Computed values

Compound & Space group & System & Method & Result \\
\hline
GeTe₂ (germanium ditelluride) & C2/c & (001) face, 20.1 Å film & PBEsol & surface energy 0.38 J/m2 \\
GaNiSc₂(110) surface & P4/mmm & 9.1 Å film & PBEsol & density of states within about 0.2 eV of the Fermi level 0.817 states/eV per atom \\
NiPt₄Fe₄ & I4/mmm & - & PBEsol & volume 13.1 Å³/atom \\
Co₃SnGe₂ & P6/mmm & neutral point defect Co(Sn), 36-atom cell & r²SCAN & density of states within about 0.4 eV of the Fermi level 0.497 states/eV per atom; spin polarisation near the Fermi level -11.14 %; net spin moment of the cell 5.157 μB; largest spin moment on one atom 2.411 μB \\
CaGd2O4 & Fd-3m & neutral O vacancy, 28-atom cell, from the pure elements & SevenNet-0 (machine-learned potential) & defect formation energy 6.94 eV \\
Pd₂PtLa₂(010) surface & Immm & 13.3 Å film & r²SCAN & mean distance to the nearest neighbour 2.815 Å; distance between the film's outermost nuclei 12.99 Å; shortest distance between two atoms 2.657 Å \\
AuMgF₅ & P1̄ & neutral point defect Vac(Mg), 28-atom cell & HISS & theoretical widest gap near the Fermi level 3.226 eV; theoretical gap between filled and empty levels 1.020 eV; net spin moment of the cell 2 μB; largest spin moment on one atom 0.867 μB \\
Hf₃Lu₄O₁₂(010) surface & P1̄ & 12.1 Å film & PBEsol & surface energy 1.36 J/m2 \\